Computed values

At the DFT-PBE level, a (001)-oriented HfO2 surface (space group Pbca) (t_film = 10.1 Å) shows an electron affinity of 3.50 eV. In experiments on HfO2 (phase not stated), the electron affinity is 2.5 eV.
According to PW91, a (100)-oriented LaSi2TaO8 surface (space group I-4m2) (t_film = 10.3 Å) has an electron affinity of 3.92 eV.
At the DFT (LDA) level, the (11-20) surface of GaAlSb2 (space group R3m) (8.8 Å film) shows an electron affinity of 4.21 eV.
According to DFT-PBEsol, a (010)-oriented InGaAlP3 surface (space group Imm2) (t_film = 4.0 Å) has an electron affinity of 3.86 eV.
According to PBE+D3(BJ), the (110) surface of rock-salt BaS (space group Fm-3m) (20.2 Å film) has an electron affinity of 2.14 eV. Experiment gives BaS (cubic, Fm-3m) an electron affinity of 0.84 eV (800 K).
According to DFT-PBE, the (110) surface of ZnTe (space group F-43m) (6.6 Å film) has an electron affinity of 3.57 eV. Experimentally, ZnTe (cubic, F-43m) has an electron affinity of 3.5 eV.
At the revPBE+D3(BJ) level, a (010)-cut slab of SrCl2 (about 13 Å thick, with bromine in place of the outermost chlorine) shows an electron affinity of 2.29 eV.
At the PBE+D3 level, the (100) surface of Ga2AlP3 (space group Imm2) (11.7 Å film) shows an electron affinity of 4.22 eV.